Calculated properties

| formula | system | method | remark | ¹⁷O C_Q [MHz] |
|---|---|---|---|---|
| a-InGaZnO4 (cooling rate 3 K/ps) | O atom (bonded to 1 In, 1 Ga and 1 Zn; 2.86 Å from the defect) at interstitial H (charge -1; as H on metal; nearest metals In at 1.8 Å, Zn at 2.5 Å, Ga at 2.9 Å, In at 3.1 Å and Ga at 3.1 Å) | HSE06 on r²SCAN geometries | such values missed their lab check; a learned potential made the glass; usually not the lowest form at this charge; includes a lasting rearrangement of the glass | -3.83 |
| amorphous gallium-zinc oxide (1:5 Ga:Zn) | O atom (bonded to 4 Zn; 3.17 Å from the defect) at interstitial H (charge -1; as H on metal; nearest metals Zn at 1.7 Å, Zn at 1.8 Å, Zn at 2.9 Å, Zn at 3.0 Å and Ga at 3.1 Å) | LAK on r²SCAN geometries | such values missed their lab check; a learned potential made the glass; usually not the lowest form at this charge | 2.37 |
| amorphous indium-zinc oxide (2:1 In:Zn) | O atom (bonded to 2 In and 1 Zn; 2.85 Å from the defect) at interstitial H (charge +1; as a hydroxyl; nearest metals Zn at 2.3 Å, In at 2.6 Å, In at 2.7 Å, In at 2.7 Å and In at 2.8 Å) | LAK on r²SCAN geometries | such values missed their lab check; a learned potential made the glass; the structure isn't a minimum in HSE06 | 4.24 |
| a-In–Ga–Zn–O with cation ratio In:Ga:Zn = 3:1:1 | O atom (bonded to 3 In and 1 Ga; to 2 In and 1 Ga without the defect; 3.12 Å from the defect) at an O vacancy with one H 2.9 Å away (charge -1; as H on metal; the missing O was bonded to 2 In, 1 Ga and 1 Zn; the metals nearest to the vacant site are Ga at 1.4 Å, In at 2.0 Å, In at 2.2 Å, Zn at 2.4 Å and Ga at 3.2 Å) | LAK on r²SCAN geometries | such values missed their lab check; a learned potential made the glass; the structure isn't a minimum in HSE06; it may ionize in a larger cell; metals trap two of the electrons, and in HSE06 such forms are almost never as stable as charge +1 | 2.95 |